Sn migration by the interstitial mechanism in cubic BAs (F-43m) (path: the lowest for long-range travel, charge 0) was studied in HSE06 (remark: not checked against measurements), where its migration energy barrier equals 2.82 eV, its activation volume for migration (positive when the barrier increases with pressure) equals -6.5 Å3, its biaxial strain sensitivity of the activation energy for migration, (001) plane, tension positive, signed minimum over orientations equals 54 meV/%, its strain derivative of the migration barrier for biaxial strain in the (001) plane (tensile positive), maximum over orientations equals 159 meV/%, its min. dE_m/dε over orientations (uniaxial stress ∥ [110], tensile ε > 0) equals 24 meV/% and its (∂Em/∂ε)_max over orientations, uniaxial stress along [110], tension positive equals 104 meV/%.

the reaction Al(C2H5)2Cl* → Al(C2H5)Cl* + C2H5* on Al-terminated NiAl(100) was studied in r²SCAN+rVV10//rev-vdW-DF2 (remark: this method puts whole depositions too far uphill), where its energy of reaction with all species adsorbed separately equals -0.48 eV.

Within PBEsol on HSE06 geometries, the complex formed by a C dopant on an Al site and a La dopant on an Al site in corundum (aluminium oxide) (charge 0, spin 1/2, about C1 symmetry, nucleus: La with 10 O at 2.11 to 2.97 Å, part of the defect, 3.17 Å from the atom with the most spin) is found to have a N↑ − N↓ in the atom's Voronoi cell of 0.008 electrons.

a single Au atom adsorbed on Ru(0001) at a biaxial strain of −3% was studied in transition-state theory on r²SCAN+rVV10 (remark: not checked against measurements), where its hopping rate per path in the easiest direction at 25 °C equals 2.2e+10 s⁻¹ and its hopping rate per path in the easiest direction at 100 °C equals 4.7e+10 s⁻¹.

An O atom (bonded to 3 Ga; 3.51 Å from the defect) at an O vacancy (charge 0; the missing O was bonded to 1 In and 2 Ga; nearest metals Ga at 1.4 Å, In at 1.7 Å, Ga at 2.6 Å, Ga at 3.5 Å and Ga at 3.5 Å) in amorphous indium-gallium oxide (1:5 In:Ga) was studied in LAK on r²SCAN geometries (remark: such values missed their lab check; a learned potential made the glass; includes a lasting rearrangement of the glass), where its ¹⁷O quadrupole coupling constant (C_Q) equals 5.02 MHz.

The reaction SH* → S* + H* (decomposition of an adsorbed fragment; the group's H moves to a surface Ge atom that is bonded to its site, and its S atom bonds to a surface Ge atom that is two bonds from its site) at neighbouring atoms of two dimers in one row (Ge-SH and Ge-H) on otherwise clean Ge(001)-2×1 (2.56 nm² cell) was studied in r²SCAN+rVV10 (remark: not checked against measurements; a state with two lone dangling bonds may have a lower, spin-polarized form), where its reaction energy (ΔE_rxn) equals 0.28 eV.

Within r2SCAN, substitutional vanadium in rhenium (P63/mmc) is found to have a Bader charge on V of 1.09 e, a μ(V) of 0 Bohr magnetons, a relaxation volume of -0.9 Å3 and a shortest V-Re interatomic distance of 2.73 Å.

Within DD-PBE0 on HSE06 geometries, the complex formed by an Al dopant on a Zr site and a W dopant on a Hf site in ordered Hf0.5Zr0.5O2 (Pc) (polar orthorhombic phase, Hf and Zr in alternate (001) planes, charge -3, spin 1, about C1 symmetry, nucleus: O with 1 Hf at 2.03 Å, 1 Zr at 2.08 Å and 1 W at 2.10 Å, 2.1 Å from the atom with the most spin) is found to have a ¹⁷O isotropic hyperfine coupling constant of 2.95 MHz, an axial component of the ¹⁷O hyperfine tensor, (A∥ − A_iso)/2 of 2.35 MHz and a N↑ − N↓ in the atom's Voronoi cell of 0.074 electrons.